the intermediate in the aqueous cleavage of the Si-Si bond of SiH3-SiH3 (a cluster model of silicon) by HF (4 further explicit waters, etchant at 1 mol/L, associative path; at this point: adduct) was studied in ωB97M-V/SMD//B3LYP-D4, where its Wiberg index of the scissile Si–Si bond to the leaving group equals 0.98, its IAO charge on the central Si atom equals 0.55 e, its leaving-silicon IAO charge equals 0.33 e and its WBI(Si–F, new bond) equals 0.25.
Within r2SCAN ΔSCF, a F–Sc defect pair (FN–ScGa) in wurtzite GaN (charge 0, atom: F with 2 Ga at 1.92 to 2.13 Å and 1 Sc at 2.05 Å, part of the defect) (remark: such values missed their lab check, which had only other elements) is found to have a F 1s XPS chemical shift vs. F on the N site (q = +2) of -1.67 eV, a F 1s initial-state CLS vs. F_N (q = +2) of -1.95 eV and a final-state relaxation contribution to the F 1s BE shift (reference: F on the N sublattice at charge +2) of 0.28 eV.
the gas-phase reaction Sn(CH3)4 + CH3SH → Sn(CH3S)(CH3)3 + CH4 was studied in CCSD(T)//ωB97X-D3(BJ) (remark: the same calculation in ωB97M-V missed its lab check on activation energies; its basis overbinds saddles with such heavy atoms, so the barrier is probably too low), where its enthalpy of activation at 298 K (singlet pathway, from separated reactants) equals 159.0 kJ/mol.
Within r2SCAN on HSE06 geometries, a Mg–K defect pair (Mg_Si–K_i) in alpha-quartz O2Si in P3_221 (charge 0, spin 1/2, about C1 symmetry, nucleus: Si with 4 O at 1.59 to 1.66 Å, 3.65 Å from the atom with the most spin) (remark: HSE06, which gave the structure, may spread the hole too far) is found to have a N↑ − N↓ in the atom's Voronoi cell of 0.006 electrons.